DFT results

With optB86b-vdW on r2SCAN geometries, we obtain for dissolved Ir in MoN in Pnma (rich limits set by the pure elements or spontaneous vacancies, ignoring other compounds) (remark: the same calculation in r2SCAN missed its lab check; the perfect host can distort, which makes this less sure; this route is in doubt) an equilibrium activation energy of diffusion by Mo vacancies, from its most stable site (Mo-rich) of 3.56 eV and an equilibrium activation energy of diffusion by Mo vacancies, from its most stable site (N-rich) of 2.48 eV.
With optB86b-vdW on r2SCAN geometries, we obtain for solute Y atoms in MoC in No. 187 (element-rich limits at μ_i = μ_i(pure element) or where a vacancy formation energy reaches zero, other compounds neglected) (remark: the same calculation in r2SCAN missed its lab check) an equilibrium activation energy of diffusion by Mo vacancies, from its most stable site (Mo-rich) of 8.44 eV and an equilibrium activation energy of diffusion by Mo vacancies, from its most stable site (C-rich) of 7.98 eV.
Calculations on solute Hf atoms in Mo2C in No. 60 (element-rich limits at μ_i = μ_i(pure element) or where a vacancy formation energy reaches zero, other compounds neglected) with PBEsol on r2SCAN geometries (remark: the same calculation in r2SCAN missed its lab check) yield an equilibrium activation energy of diffusion by Mo vacancies, from its most stable site (Mo-rich) of 5.66 eV and an equilibrium activation energy of diffusion by Mo vacancies, from its most stable site (C-rich) of 5.35 eV.